{"compound": "single adatom of Cu on Ru(0001) with one quarter of its top-layer sites taken by Ge", "method": "DFT-PBEsol", "remark": "the added element's arrangement is assumed", "distance to the nearest Ru atom (at its lowest site) [Å]": 2.52, "height above the clean surface's outermost atom (at its lowest site) [Å]": 1.81, "Bader charge (at its lowest site) [e]": 0.04, "magnitude of its Hirshfeld spin moment (at its lowest site) [μB]": 0.00}
{"compound": "low-density amorphous structure of InGaZnO4 at 5.24 grams per cubic centimetre", "system": "Ga atom (bonded to 4 O; 3.97 Å from the defect) at interstitial H (charge -1; as a hydroxyl; nearest metals Zn at 2.5 Å, In at 2.5 Å, In at 2.6 Å, Zn at 2.6 Å and In at 3.6 Å)", "method": "HSE06 on r²SCAN geometries", "remark": "such values missed their lab check; a learned potential made the glass; metals trap two of the electrons, and in HSE06 such forms are almost never as stable as charge +1; includes a lasting rearrangement of the glass", "quadrupole coupling C_Q of ⁷¹Ga [MHz]": -14.3}
{"compound": "adsorbed cyclo[CH(SiCl3)CHCHCHCH] on the Si-terminated PtSi(011) surface (axes b < a < c)", "method": "r²SCAN+rVV10//rev-vdW-DF2", "remark": "the same calculation in rev-vdW-DF2 missed its lab check on binding energies", "harmonic free energy of adsorption at 10 Pa (200 °C) [eV]": -1.00, "harmonic free energy of adsorption at 10 Pa (300 °C) [eV]": -0.69, "harmonic free energy of adsorption at 10 Pa (400 °C) [eV]": -0.38}
{"compound": "HfO2", "space_group": "Pca21", "system": "interstitial O, in its lowest form at each charge", "method": "hybrid DFT (HSE06)", "remark": "not checked against measurements", "transition level above the valence band top at a hydrostatic volume change of -1.5% (0/-2) [eV]": 2.380, "transition level above the valence band top at a hydrostatic volume change of +1.5% (0/-2) [eV]": 2.361, "transition level above the valence band top at -2% biaxial strain in the (001) plane (0/-2) [eV]": 2.294, "transition level above the valence band top at +2% biaxial strain in the (001) plane (0/-2) [eV]": 2.359, "transition level above the valence band top at -1% strain under uniaxial stress along [100] (0/-2) [eV]": 2.343, "transition level above the valence band top at +1% strain under uniaxial stress along [100] (0/-2) [eV]": 2.390}
{"compound": "Ta at the Σ3(110) twist GB in bcc Mo", "system": "substituting for Mo, 1.19 solute atoms per nm²", "method": "DFT (r2SCAN)", "remark": "the solute's site lies off the boundary plane", "shortest Ta-Mo distance [Å]": 2.76, "Bader charge of the Ta solute [e]": 0.61, "expansion normal to the boundary, relative to the clean one [Å]": 0.02}
{"compound": "hydrogen-terminated silicon (111) with one Si-H bond per top-layer atom", "system": "etch step (*Si)SiHCl2 + H2O(g) → *SiH + SiHCl2(OH)(g) (H2O breaking the last Si-Si back bond), 1.15 nm² cell", "method": "r²SCAN+rVV10", "remark": "its k-points omit Γ, so the gap may be too wide", "highest occupied level of the slab (before the step, relative to vacuum) [eV]": -5.32, "lowest unoccupied level of the slab (before the step, relative to vacuum) [eV]": -3.88, "highest occupied level of the slab (after the step, with any gaseous product gone, relative to vacuum) [eV]": -5.05}
{"compound": "beta-Si3N4", "space_group": "P63/m", "system": "C on N's site, 2c (on the threefold axis) N site, charge -1, no free-carrier scattering, 1e20 defects/cm³, averaged over directions", "method": "PBEsol (partly with r²SCAN force constants) + T-matrix and Boltzmann transport", "remark": "the same calculation in r2SCAN missed its lab check on dopants that give free carriers; the defect's scattering is probably a little low; the change in the bonds probably reaches beyond the atoms calculated; this method makes the pure crystal's conductivity far too high", "lattice thermal conductivity at 300 K (with only the defect's force-constant change) [W/(m K)]": 139}
{"compound": "gas-phase reaction ZnCp2 + H2O → ZnCp(OH) + CpH", "method": "transition-state theory on PBE0-D3(BJ)", "remark": "not checked against measurements; the saddle lies below the separated products; the barrier from the reactants' complex may be much higher", "log10 of the rate per molecule in s⁻¹ under 100 Pa of the co-reactant (200 °C)": 0.2, "log10 of the rate per molecule in s⁻¹ under 100 Pa of the co-reactant (300 °C)": 0.5, "log10 of the rate per molecule in s⁻¹ under 100 Pa of the co-reactant (400 °C)": 0.7}
{"compound": "SiO2 (amorphous, Si-CH3 coverage 4.1 nm⁻²)", "system": "etch step (*O)2Si(CH3)2 + HF(g) + HF(g) → (*O)SiF(CH3)2 + *OH + HF(g) (HF breaking the Si-O back bond, with a second HF as the proton's relay), at the Si that starts bonded to O at 1.64, O at 1.65, C at 1.84 and C at 1.85 Å, whose 1.65 Å bond breaks, 1.45 nm² cell", "method": "RPBE//r²SCAN+rVV10", "remark": "not checked against measurements; one patch of a glass that a learned potential made; one site of one small amorphous model", "co-adsorption energy of both molecules before reaction (negative if bound) [eV]": -0.41, "reaction energy (from the separated reactants to the separated products, at the best site found) [eV]": -1.55}
{"compound": "dissociation of adsorbed SiIOCH3 into adsorbed CH3O and SiI on the Si-terminated TaSi2(10-12) surface", "method": "harmonic transition-state theory on optB88-vdW//rev-vdW-DF2", "remark": "the same calculation in rev-vdW-DF2 missed its lab check on barriers; a pose with a barely broken bond is lower", "log10 of the forward rate constant in s⁻¹ (200 °C)": 12.7, "log10 of the forward rate constant in s⁻¹ (300 °C)": 12.8, "log10 of the forward rate constant in s⁻¹ (400 °C)": 12.8}
{"compound": "Ta in place of one Al atom 2.7 Å below the Al-terminated γ-TiAl(110) surface", "system": "indices of the four-atom cell", "method": "BEEF-vdW on rescaled rev-vdW-DF2 geometries", "remark": "the same calculation in rev-vdW-DF2 missed its lab check on pure metals", "substitution energy (Ta taken from solid Ta, Al returned to solid Al) [eV]": 1.17, "segregation energy (from the like site 5.5 Å deep, negative if this site is favored) [eV]": 0.09}
{"compound": "amorphous oxide with a metal composition of In:Ga:Zn = 1:2:1", "system": "Zn atom (neighbours O at 1.94, 1.96 and 2.24 Å; H at 1.59 Å; nearest metal Ga at 2.91 Å; 1.59 Å from the defect) at interstitial H (charge -1; as H on metal; nearest metals Zn at 1.6 Å, Ga at 1.8 Å, In at 3.1 Å, Ga at 3.2 Å and Ga at 3.2 Å)", "method": "r²SCAN ΔSCF", "remark": "not checked against measurements; a learned potential made the glass; usually not the lowest form at this charge; without the cell's charged background, about 0.2 eV higher per unit of positive charge", "core-level Zn 2p binding-energy shift (relative to its element's mean in the defect-free film) [eV]": 0.06}